{"compound": "CrTi2HfC2N2", "space_group": "Cm", "system": "Cm order with 29% unlike pairs", "method": "PBEsol", "formation energy [eV/atom]": -1.14}
{"compound": "In4C3", "space_group": "R-3m, rhombohedral", "method": "HSE06", "remark": "doubtful: it includes the strain energy of another functional's geometry", "formation energy [eV/atom]": 0.97}
{"compound": "Ga2Sb4N3P3", "space_group": "P3m1, trigonal", "method": "rVV10", "formation energy [eV/atom]": 0.26}
{"compound": "Y3Ag4SbO4S4", "space_group": "I4mm, tetragonal", "method": "SevenNet-0 (machine-learned potential)", "formation energy [eV/atom]": -1.60}
{"compound": "NbAs", "space_group": "I41md", "method": "r2SCAN", "formation energy [eV/atom]": -0.80}
{"compound": "Ru2Sr2CP2", "space_group": "C2/m, monoclinic", "method": "optB88-vdW", "remark": "doubtful: it includes the strain energy of another functional's geometry", "formation energy [eV/atom]": -0.76}
{"compound": "C6H4Br2O2Te", "space_group": "Pc, monoclinic", "method": "rVV10", "formation energy [eV/atom]": -0.13}
{"compound": "Cu7CdS5Se3", "space_group": "P3m1, trigonal", "method": "r2SCAN", "formation energy [eV/atom]": -0.28}